Simulation summary

Ga$_{2}$S$_{3}$(11$\bar{2}$0) surface in R$\bar{3}$, thickness t = 12.4 Å
functional: HSE06@PBE
remark: doubtful: the cells may differ in a second way, such as a distortion that only some of them made, so their differences needn't come from the stated change
electron affinity (EA): 4.36 eV